When AlInAg2Pd2Zr2 in P-4m2 is calculated with PBEsol, the energy of formation is -0.51 eV per atom.
When Y3ZnN in Pmmm is calculated with optPBE-vdW, the density of states within about 0.2 eV of the Fermi level is 0.739 states/eV per atom.
When lead diselenide in Pa-3 ((111) in-plane biaxial strain of +2.4%) is calculated with HSE06, the theoretical band gap is 0.96 eV.
We ran LDA on SnGeSi in C2/m ((100) in-plane biaxial strain of -2.4%) and found that its density of states within about 0.2 eV of the Fermi level is 0.035 states/eV per atom, its energy relative to the unstrained cell is 13.66 meV/atom and its mean in-plane stress, positive in tension is -3.786 GPa.